DFT results

According to PET-OMat-S+D3(BJ) (machine-learned potential), orthorhombic ordered HgS<sub>0.5</sub>Se<sub>0.5</sub> [Pmn2<sub>1</sub>, orthorhombic] has an energy per atom referenced to the Pmc21 atomic arrangement of 1.247 meV per atom.
According to rev-vdW-DF2, orthorhombic lead tin sulfide PbSnS<sub>2</sub> [Pmn2<sub>1</sub>, orthorhombic] has an energy per atom referenced to the Pmc21 atomic arrangement of 8.776 meV per atom.
At the PET-OMat-S (machine-learned potential) level, monoclinic ordered In<sub>0.5</sub>Ga<sub>0.5</sub>As<sub>0.5</sub>P<sub>0.5</sub> [Cm, monoclinic] shows an energy per atom referenced to the Pmc21 atomic arrangement of 11.49 meV per atom.